Task: estimate the r²SCAN result for BaSrCu3CmO7 (space group Pmm2).
Answer: Fermi-level DOS including spin-orbit effects 0.28 per eV per atom

Task: estimate the r2SCAN+rVV10 result for Rb6SnBr8 (space group R-3).
Answer: energy above the convex hull 27 meV per atom, cohesive energy of the solid 3.10 eV atom⁻¹, crystal density 3.71 g/cm3 and heat of formation with spin-orbit effects included -1.741 eV atom⁻¹

Task: estimate the r2SCAN+U result for Sr2ZrWO6 (space group P-1).
Answer: pressure derivative of the band gap -2.3 meV/GPa, calculated band gap volume deformation potential 0.38 eV, calculated volume deformation potential of the minimum direct band gap -0.46 eV, logarithmic volume derivative of the magnetic moment 0.28 and bulk modulus 165 GPa

Q: What does r²SCAN give for orthorhombic CrMo5 (space group Cmmm)?
A: The mean Mo Bader volume is 15.7 Å^3 and the mean Cr Bader volume is 12.0 Å^3.